First-principles data

At the r²SCAN+rVV10 level, the etch step (*Si)3Si(OH) + H2O(g) → (*Si)2Si(OH)2 + *SiH (H2O breaking the Si-Si back bond) on OH-functionalized silicon (111) with a single Si-OH bond at each outermost atom (lateral cell size: 1.15 nm²) (remark: its k-points omit Γ, so the gap may be too wide) shows a highest occupied level of the slab (before the step, relative to vacuum) of -4.56 eV and a lowest unoccupied level of the slab (before the step, relative to vacuum) of -3.26 eV.
According to a collision-limit estimate on ωB97M(2)//PBE0-D3(BJ), the gas-phase reaction LaCp2(NHMe) → LaCp2 + NHMe (remark: not checked against measurements) has a log10 of an upper bound on the high-pressure rate constant in s⁻¹ (200 °C) of -20.8, a log10 of an upper bound on the high-pressure rate constant in s⁻¹ (300 °C) of -13.7 and a log10 of an upper bound on the high-pressure rate constant in s⁻¹ (400 °C) of -8.8.
According to optB86b-vdW on r²SCAN geometries, an Ag substitutional on Si in TiSi in Pnma (Δμ_i ≤ 0 and vacancy E_f ≥ 0 as the only bounds on the rich limits, no limits from other compounds) (remark: not checked against measurements) has a solution energy (Ti-rich, Ag from bulk Ag) of 0.88 eV and a solution energy (Si-rich, Ag from bulk Ag) of 2.42 eV.
At the DFT (r2SCAN) level, a La substitutional on Zr adjacent to a Ge substitutional on Zr in baddeleyite (ZrO2) (q = -1) shows a Bader charge of O (one atom 3.2 Å from the defect's centre, the lower in value of 2 sorts there) of -1.35 e, a Bader charge of O (one atom 3.2 Å from the defect's centre, the higher in value of 2 sorts there) of -1.29 e, a Bader charge of O (one atom 3.3 Å from the defect's centre) of -1.30 e, a Bader charge of O (mean over 2 atoms 3.4 Å from the defect's centre) of -1.31 e, a Bader charge of O (one atom 3.8 Å from the defect's centre) of -1.34 e and a Bader charge of O (one atom 4.0 Å from the defect's centre) of -1.36 e.
At the DD-PBE0 on HSE06 geometries level, a Cd substitutional on In in cubic In2O3 (charge 0, spin 1/2, on the In site with 6 O at a mean 2.19 Å, about C2 symmetry, nucleus: In with 6 O at 2.14 to 2.23 Å, 4.33 Å from the atom with the most spin, mean of 2 alike) shows a net spin on the atom (in its Voronoi cell) of -0.002 electrons.
At the r²SCAN+rVV10 with HSE06 band edges level, a Sb substitutional on Se in MgZnSe2 in P-4m2 (ordered alloy) (remark: the host's gap may be too narrow; this method missed its lab check) shows a transition level above valence band (+1/0) of 0.62 eV, a transition level below conduction band (+1/0) of 2.33 eV, a transition level above valence band (0/-1) of 1.61 eV and a transition level below conduction band (0/-1) of 1.33 eV.
According to transition-state theory on r²SCAN+rVV10, the etch step H2O2(g) → H2O (near the surface, with no covalent bond to it) + O (on the site's neighbour Si and a further Si), with the surface's Si-Si parted (the first reaction of H2O2 near the Ge-Si back bond of (*Ge)(*Si)(*SiH)GeH) on Si0.5Ge0.5(100)-(2×1), with one H on each dimer atom (near the site: one Si that starts bonded to Si at 2.34, Si at 2.36, Si at 2.39 and Ge at 2.40 Å, 1.22 nm² cell) (remark: this method missed its lab check on barriers; another bond may react more easily; one random arrangement of the alloy) has a log10 of the rate of crossing the barrier in s⁻¹ (from the gas at 1 Torr, per free site, 25 °C) of -5.0, a log10 of the rate of crossing the barrier in s⁻¹ (from the gas at 1 Torr, per free site, 250 °C) of -1.9, a log10 of the rate of crossing the barrier in s⁻¹ (from the gas at 1 Torr, per free site, 600 °C) of -0.1, a log10 of the rate constant of crossing the barrier in s⁻¹ (from the adsorbed state, 25 °C) of 0.3, a log10 of the rate constant of crossing the barrier in s⁻¹ (from the adsorbed state, 250 °C) of 5.2 and a log10 of the rate constant of crossing the barrier in s⁻¹ (from the adsorbed state, 600 °C) of 7.9.
According to HSE06 on r²SCAN geometries, a Ga atom (bonded to 4 O; 2.62 Å from the defect) at interstitial H (charge -1; as H on metal; nearest metals In at 1.8 Å, Ga at 1.9 Å, Ga at 2.6 Å, In at 2.7 Å and Ga at 3.2 Å) in a-InGaO (In:Ga = 1:2) (remark: such values missed their lab check; a learned potential made the glass; usually not the lowest form at this charge) has a quadrupole coupling C_Q of ⁷¹Ga of 22.3 MHz.
At the r²SCAN+rVV10 level, antipolar orthorhombic (Pbca) Hf0.5Zr0.5O2 with K on 6.25% of the cation sites and compensating vacancies on 4.69% of the O sites (stress-free, one quasi-random Hf15Zr15K2O61 cell) shows a mean Bader charge of K of 0.81 e, a mean Bader charge of Hf of 2.72 e, a mean Bader charge of Zr of 2.67 e and a mean Bader charge of O of -1.35 e.
According to DFT (r2SCAN), an O atom (bonded to 3 In and 1 Zn at 2.02 to 2.25 Å) in amorphous phase of In-Ga-Zn-O with 10:1:1 cation stoichiometry (undefected host, quenched structure no. 5) (remark: such values missed their lab check; a learned potential made the glass; the sign means little, as η is near 1) has a quadrupole coupling C_Q of ¹⁷O of 2.13 MHz and a field-gradient asymmetry η of 0.90.
According to HSE06 on r²SCAN+rVV10 geometries, antipolar orthorhombic (Pbca) HfO2 with Mg on 3.12% of the cation sites and compensating vacancies on 1.56% of the O sites (clamped to the polar phase's (001) plane at +2% biaxial strain, in its own lowest orientation, one quasi-random Hf31MgO63 cell) (remark: not checked against measurements) has a calculated band gap (counting any defect levels) of 5.55 eV.
At the harmonic transition-state theory on optB88-vdW//rev-vdW-DF2 level, the reaction CH3C(CH3)CH3* → CH3C(CH2)CH3* + H* on Al/Ru-terminated RuAl(110) (remark: the same calculation in rev-vdW-DF2 missed its lab check on barriers) shows a log10 of the backward rate constant in s⁻¹ (300 °C, per site at unit coverages) of 5.6.
At the PBEsol ΔSCF on r²SCAN+rVV10 geometries level, an O atom (bonded to Mo; accepting an H bond from N; one of 2 alike) of intact adsorbed MoO2Cl2 on aminated monoclinic HfO2(001) (bridging NH2: 3.8 nm⁻², bridging OH: 3.8 nm⁻²) (coverage 0.95 × 10¹⁴ cm⁻²) (remark: not checked against measurements; the surface is metastable, as it has a lower form) shows a core-level O 1s binding-energy shift (relative to O bonded to Mo in gaseous MoO2Cl2) of -3.11 eV.
According to DFT (r2SCAN), an O atom (bonded to 3 Ga; 2.98 Å from the defect) at interstitial H (charge -1; as H on metal; nearest metals Ga at 1.6 Å, Ga at 2.0 Å, Ga at 2.5 Å, Ga at 3.1 Å and Zn at 3.4 Å) in a-GaZnO (Ga:Zn = 2:1) (remark: not checked against measurements; a learned potential made the glass; usually not the lowest form at this charge; without the cell's charged background, about 0.2 eV higher per unit of positive charge; with the core hole its sign may differ) has an initial-state O 1s binding-energy shift (relative to its element's mean in the defect-free film) of 0.82 eV and an initial-state O 1s binding-energy shift (relative to the same atom without the defect) of 0.00 eV.
According to DD-PBE0 on HSE06 geometries, the Pt interstitial in hexagonal GaN (charge +1, spin 1/2, about C1 symmetry, nucleus: Ga with 4 N at 1.92 to 1.98 Å and 1 Pt at 2.65 Å, 2.65 Å from the atom with the most spin) (remark: the isotropic part lacks core polarization) has an isotropic ⁶⁹Ga hyperfine coupling a of -20.4 MHz and an axial ⁶⁹Ga hyperfine coupling b (A∥ = a + 2b) of 0.53 MHz.
According to RPBE//rev-vdW-DF2, the O3* → O2* + O* step on the (10-15) facet of Ru precovered with 2.2 TMM per nm² (1.35 nm² cell, tmm: trimethylenemethane) (remark: not checked against measurements; an adsorbed state may be short-lived; it may split as it lands; the layer rearranges into a lower form than its reference; the layer has a lower arrangement that the search missed; the search may have missed a lower arrangement of the layer) has a reaction energy (each species adsorbed separately) of -3.07 eV.
According to RPBE ΔSCF on r²SCAN+rVV10 geometries, a surface N atom (bonded to 3 Ti, and to Ga of the adsorbate; level with the adsorbate-free surface's top heavy atom) beside the adsorbed product of the step N-H* + GaMe3 → N-GaMe2* + CH4 on (111) face of TiN with NH filling all positions of the missing next nitrogen layer (coverage 1.08 × 10¹⁴ cm⁻²) (remark: its lab check passed, but had no case like this; an idealized termination; the product may have lower forms) has a core-level N 1s binding energy (from the Fermi level, calibrated to one measured line) of 396.07 eV and a core-level N 1s binding-energy shift (relative to the substrate's own line) of -1.15 eV.
According to DFT (r2SCAN), an O atom (bonded to 2 In and 2 Ga; 2.66 Å from the defect) at an O vacancy holding one H (charge +1; as H on metal; the missing O was bonded to 2 In and 1 Ga; nearest metals Ga at 1.9 Å, In at 2.3 Å, In at 2.6 Å, In at 3.2 Å and In at 3.4 Å) in a-InGaO (In:Ga = 2:1) (remark: such values missed their lab check; a learned potential made the glass; the sign means little, as η is near 1) has a quadrupole coupling C_Q of ¹⁷O of 2.32 MHz and a field-gradient asymmetry η of 0.94.
According to DFT (LDA), Ruddlesden-Popper Sr5Ti4O13 with 2 Ti replaced by Zr per 2 formula units (lowest arrangement found, stress-free, space group Cc, the ideal Ruddlesden-Popper cell's axes a ≤ b) (remark: not checked against measurements) has a lattice constant a of 3.893 Å, a lattice constant b of 3.893 Å, a lattice constant c of 35.946 Å, a volume per formula unit of 272.33 Å³, a mean bond angle at the anions that join octahedra of 168.9 degrees and a largest deviation of a cell angle from 90° of 0.1 degrees.
At the DD-r²SCAN level, a Si antisite on the Hf site adjacent to a P substitutional on Si in hafnon (HfSiO4) (energetically preferred configuration in each charge state) (remark: not checked against measurements) shows a relaxation volume (charge 0) of -1.3 Å³.
At the hybrid DFT (HSE06) level, a Ga substitutional on Mg adjacent to a Ga substitutional on Mg in rock-salt MgO (charge -1, spin 1/2, about C2h symmetry, nucleus: O with 5 Mg at 2.07 to 2.14 Å and 1 Ga at 2.16 Å, 2.16 Å from the atom with the most spin, mean of 2 alike) (remark: this charge is never the stable one) shows an isotropic ¹⁷O hyperfine coupling a of -49.7 MHz, an axial ¹⁷O hyperfine coupling b (A∥ = a + 2b) of -6.14 MHz, a quadrupole coupling eQVzz/h of ¹⁷O of -1.27 MHz, a field-gradient asymmetry η of 0.22, a net spin on the atom (in its Voronoi cell) of 0.040 electrons and a net s spin on the atom (in its PAW sphere) of 0.005 electrons.
According to rev-vdW-DF2 with HSE06 band edges, an I substitutional on Te in 2H-MoTe2 in P6_3/mmc (using elemental reference phases for the atomic chemical potentials) (remark: not checked against measurements) has a formation energy with Fermi level in mid gap of 0.72 eV and a most stable charge with Fermi level in mid gap of 1 e.
According to HSE06//r²SCAN+rVV10, a single molybdenum adatom supported on monolayer SnS2 in the 1T phase (remark: the same calculation in r2SCAN+rVV10 missed its lab check on barriers; assumes that the spin changes freely along the path) has a hopping diffusion barrier in the easiest direction of 1.455 eV.
At the optB86b-vdW on r²SCAN geometries level, Ge on P's site in MoP in P-6m2 (rich limits set by the pure elements or spontaneous vacancies, ignoring other compounds) (remark: not checked against measurements) shows a solution energy (Mo-rich, Ge from bulk Ge) of -0.13 eV and a solution energy (P-rich, Ge from bulk Ge) of 1.24 eV.
According to transition-state theory on HSE06-D3(BJ)//r²SCAN+rVV10, the reaction O-H* + Si3H8 → O-SiH2(SiH3)* + SiH4 (first ligand exchange) on amorphous SiO2 with a surface OH density of 4.1 nm⁻² (computational cell spanning 1.45 nm^2) (remark: r2SCAN+rVV10 missed its lab check on barriers; one patch of a glass that a learned potential made) has a log10 of the rate constant of crossing the barrier in s⁻¹ (from the adsorbed state, 300 °C) of -4.3 and a log10 of the rate constant of crossing the barrier in s⁻¹ (from the adsorbed state, 400 °C) of -1.9.
At the transition-state theory on r²SCAN+rVV10 level, the ligand transfer F* + SiCl4 → Cl* + SiFCl3, which hands Cl to a top Al atom (originally bonded to 5 F; already with 1 Cl in place of as many F) on 5-fold site of α-AlF3(01-12) (in-plane supercell area: 1.92 nm2) (remark: this method missed its lab check on barriers; other bonds change too; the barrier may be largely the molecule's release from another site) shows a log10 of the rate of crossing the barrier in s⁻¹ (from the gas at 1 Torr, per free site, 150 °C) of 1.9, a log10 of the rate of crossing the barrier in s⁻¹ (from the gas at 1 Torr, per free site, 250 °C) of 1.6, a log10 of the rate of crossing the barrier in s⁻¹ (from the gas at 1 Torr, per free site, 350 °C) of 1.4, a log10 of the rate constant of crossing the barrier in s⁻¹ (from the adsorbed state, 150 °C) of 5.9, a log10 of the rate constant of crossing the barrier in s⁻¹ (from the adsorbed state, 250 °C) of 7.0 and a log10 of the rate constant of crossing the barrier in s⁻¹ (from the adsorbed state, 350 °C) of 7.8.
According to PBE0-D3(BJ)/SMD//B3LYP-D4, Si-N bond breaking by H2O (H3PO4-assisted, aqueous, Si3N4 cluster model Si(OH)3-NH2) (associative pathway, 3 additional explicit waters, etchant concentration 1 mol/L) (remark: this method missed its lab check; another of the molecules may react from a side branch more easily; ωB97M-V's Si-N barriers are far below those from measured etch rates) has a Gibbs energy barrier at 25 °C (largest rise from the reactants or any minimum reached first) of 38.1 kJ/mol and a log10 of the Eyring rate per bond in s⁻¹ (25 °C, 1 mol/L of etchant) of 6.1.
According to r²SCAN+rVV10, a Zn atom (bonded to 4 W of the surface) of the adsorbed product of the step ZnEt* → Zn* + Et* (earlier: ZnEt2 dissociates at its bond to Et) on bare (110)-oriented tungsten surface (coverage 0.88 × 10¹⁴ cm⁻²) (remark: the product may have lower forms) has a shortest bond length Zn-W (to the surface) of 2.56 Å, a longest bond length Zn-W (to the surface) of 2.98 Å and a height above the adsorbate-free surface's top heavy atom of 2.0 Å.
At the HSE06 on r²SCAN geometries level, an O atom (bonded to 2 In and 1 Ga at 1.87 to 2.15 Å) in amorphous phase of In-Ga-Zn-O with 2:1:3 cation stoichiometry (undefected host, quenched structure no. 5) (remark: such values missed their lab check; a learned potential made the glass) shows a quadrupole coupling C_Q of ¹⁷O of 4.70 MHz.
At the r²SCAN+rVV10 level, the reaction P=O + H2 → P(H)-OH of one molecule with one P=O bond in phosphosilicate glass (PSG) with P:Si = 1:8 (Si32P4O74 model) (at one 1.46 Å bond picked for a low transition state, with the attacked P bonded to 4 O, and the double bond's O to 1 P, with the molecule beside it, before it reacts) (remark: the glass is a bond-switching model) shows a Bader charge of the attacked P of 3.77 e, a Bader charge of the double bond's O of -1.48 e, a Bader charge of the molecule's attacking H of 0.07 e and a Bader charge of the transferred H of -0.07 e.
According to DFT (r2SCAN), an O atom (bonded to 1 In and 2 Ga; 3.38 Å from the defect) at interstitial H (charge -1; as H on metal; nearest metals Ga at 1.8 Å, In at 2.1 Å, In at 2.3 Å, In at 3.0 Å and Ga at 3.3 Å) in a-InGaO (In:Ga = 1:1) (remark: such values missed their lab check; a learned potential made the glass; usually not the lowest form at this charge) has a quadrupole coupling C_Q of ¹⁷O of 3.14 MHz and a field-gradient asymmetry η of 0.59.
According to DFT (r2SCAN), an O atom (bonded to 3 Ga at 1.83 to 1.95 Å) (the highest in coupling of 3 such) in a-GaZnO (Ga:Zn = 5:1) (undefected host, quenched structure no. 4) (remark: such values missed their lab check; a learned potential made the glass) has a quadrupole coupling C_Q of ¹⁷O of 5.41 MHz and a field-gradient asymmetry η of 0.45.